Computed values

Crystal, Symmetry, System, Method, Result, measured
LaSc₂N₃, P-3m1, -, MACE-MPA-0+D3(BJ) (machine-learned potential), C44 113.7 GPa, -
t-HfO₂, -, -, PET-OMat-S+D3(BJ) (machine-learned potential), C44 26.60 GPa; VRH Poisson's ratio 0.330, HfO2 (phase not stated): Poisson's ratio = 0.2
HfSi₅N₈, I-4, -, PET-MAD-S 1.6 (machine-learned potential), C44 138.4 GPa, -
Sc₅RuN₆, P-3m1, -, PET-OMat-S (machine-learned potential), C44 145.9 GPa; VRH Poisson's ratio 0.272; longitudinal sound velocity vl (polycrystalline) 8.387 km s⁻¹; transverse acoustic velocity vT in polycrystalline form 4.694 km s⁻¹; θD from the mean sound velocity 696.2 K, -
HfSn₅N₈, I-4, -, PET-OMat-S (machine-learned potential), C44 65.32 GPa; VRH Poisson's ratio 0.326; longitudinal sound velocity vl (polycrystalline) 4.754 km s⁻¹; transverse acoustic velocity vT in polycrystalline form 2.416 km s⁻¹; θD from the mean sound velocity 322.7 K, -
CdAg, Pm-3m, on the lattice of MgAg, vdW-DF-C09, C44 73.98 GPa; VRH Poisson's ratio 0.382, -
Cd₄Zn₂SSe₅, P3m1, -, MACE-MPA-0 (machine-learned potential), C44 13.77 GPa; VRH Poisson's ratio 0.341; longitudinal sound velocity vl (polycrystalline) 3.650 km s⁻¹; transverse acoustic velocity vT in polycrystalline form 1.794 km s⁻¹; θD from the mean sound velocity 199.2 K, -
Al₅P₂As₃, R3m, -, GFN1-xTB (tight binding), C44 27.47 GPa; VRH Poisson's ratio 0.297; Vickers hardness predicted by an empirical model 4.830 GPa; longitudinal sound velocity vl (polycrystalline) 5.834 km s⁻¹; transverse acoustic velocity vT in polycrystalline form 3.133 km s⁻¹; θD from the mean sound velocity 374.6 K, -